Calculated properties

With LDA, we obtain for the perovskite compound RbNbO₃ (stress-free, space group Amm2, pseudocubic axes a ≤ b ≤ c) (remark: not checked against measurements; the perovskite cell is probably only metastable; the structure is a saddle, not a minimum) an avg. Nb polar shift ∥ a of 0.000 Å, a mean Nb polar displacement along the b axis of 0.125 Å and an average polar displacement of Nb along c of 0.125 Å.